DFT results

Calculations on Sc4InN5 (Immm) with PET-OMAD-S (machine-learned potential) (remark: without LO-TO splitting) yield an ω_max(Γ) of 625 1/cm.
Calculations on Mg4ZnCdS6 (C2/m, #12) with HSE06 (remark: without LO-TO splitting) yield an ω_max(Γ) of 379 1/cm.
With r²SCAN, we obtain for α-Ga2O3 (+4.5% strain along [1-100], no Poisson relaxation) an elastic strain energy of 22.64 meV per atom and a stress along the uniaxial loading direction (positive for tension) of 15.80 GPa.
Calculations on Ba2InBiO6 (R-3) with HSE06 yield a formation enthalpy of -1.9 eV/atom.
With HSE06, we obtain for ZrNH (F-43m) a unit-cell parameter a of 4.986 angstrom, a theoretical density of 5.691 g/cc and an average nearest-neighbor distance ⟨d_NN⟩ of 2.159 angstrom.
With PBEsol+U, we obtain for SrAg2Zn2 (I4/mmm, #139) an electronic density of states near the Fermi level (within about 0.2 eV) of 0.448 states/eV per atom.
With HSE06+BSE, we obtain for ZrTi2O6 (Cm, #8) a binding energy of the lowest zero-momentum exciton of 0.379 eV and a refractive index n at 589 nm with electron-hole interaction of 2.419.
With HSE03, we obtain for BaNaAuF6 (C2) a calculated direct band gap of 3.727 eV.
Calculations on GaAlB2P4 (Amm2, #38) with r²SCAN yield a min. optical phonon freq. at Γ (imag. as negative) of 113.4 1/cm.
With r²SCAN, we obtain for YCu2Si2 (I4/mmm, #139) a bulk modulus B of 125 GPa.
Calculations on In3GaSbPAs2 (Cm, #8) with LDA yield a volume per atom of 27 Å3/atom.
With WC, we obtain for LaCo2PbSi (I4mm, #107) a calculated E_gap of 0.0 eV.